formula  symmetry  system  method  remark  result
cubic GaCr6Ge  Pm-3, #200  +1.2% (001) biaxial strain  MACE-MPA-0 (machine-learned potential)  -  E_strain 4.746 meV/atom; avg. in-plane stress (+ = tension) 5.145 GPa
monoclinic Mn2CoFe3  C2/m, #12  -0.8% (001) biaxial strain  CHGNet 0.3.0 (machine-learned potential)  -  E_strain 0.969 meV/atom; avg. in-plane stress (+ = tension) -1.936 GPa
triclinic Y2SrBaO5  P-1, #2  -0.75% (001) biaxial strain  PBEsol  -  E_strain 0.970 meV/atom; avg. in-plane stress (+ = tension) -1.192 GPa
monoclinic Sb2SSeTe  C2/m, #12  -1% (100) biaxial strain  vdW-DF2  -  E_strain 1.507 meV/atom; avg. in-plane stress (+ = tension) -0.743 GPa
hexagonal Au2Lu  P6/mmm, #191  ε = +3.6% along [0001], all other strain components zero  PBEsol  doubtful  E_strain 10.20 meV/atom
trigonal Al2YInN4  P3m1, #156  -3% (0001) biaxial strain  PET-OMat-S (machine-learned potential)  -  E_strain 20.20 meV/atom; avg. in-plane stress (+ = tension) -8.305 GPa
orthorhombic Ga3CuAgNi3  Pmm2, #25  -1.5% (100) biaxial strain  PET-MAD-S 1.6 (machine-learned potential)  -  E_strain 3.279 meV/atom; avg. in-plane stress (+ = tension) -2.732 GPa
monoclinic CoCaF5  C2/m, #12  -3% (001) biaxial strain  MACE-MPA-0 (machine-learned potential)  -  E_strain 15.32 meV/atom; avg. in-plane stress (+ = tension) -5.607 GPa
trigonal BiInAu3  P3m1, #156  +3% (0001) biaxial strain  WC  doubtful  E_strain 15.82 meV/atom
trigonal Sn6GeSi5  P3m1, #156  (11-20) plane strained biaxially by +1.5%, remaining dimensions unchanged  PET-MAD-S 1.6+D3(BJ) (machine-learned potential)  -  E_strain 4.836 meV/atom; avg. in-plane stress (+ = tension) 1.852 GPa
4H-SiC  -  sheared by +2.4% between the [1-100] and [0001] axes  Vashishta (force field)  -  E_strain 2.284 meV/atom; shear component of the stress tensor 2.869 GPa
Ti6C3N2  C2/m  -3% biaxial strain in the (010) plane, other dimensions held  GFN1-xTB (tight binding)  -  E_strain 32.11 meV/atom; avg. in-plane stress (+ = tension) -18.56 GPa
InAlS2Se  Cmc21  +3% biaxial strain in the (010) plane  MACE-MPA-0+D3(BJ) (machine-learned potential)  -  E_strain 15.17 meV/atom; avg. in-plane stress (+ = tension) 3.419 GPa
ThSi2-type YSi2  -  +1.2% (001) biaxial strain  PET-OMat-S (machine-learned potential)  -  E_strain 1.317 meV/atom; avg. in-plane stress (+ = tension) 0.795 GPa
K3NiO2  P42/mnm  -2% biaxial strain in the (110) plane  PET-OMat-S (machine-learned potential)  -  E_strain 3.699 meV/atom; avg. in-plane stress (+ = tension) -1.403 GPa
Sc6In2N  Fm-3m  +3% biaxial strain in the (111) plane, other dimensions held  PET-OMat-S (machine-learned potential)  -  E_strain 20.41 meV/atom; avg. in-plane stress (+ = tension) 4.942 GPa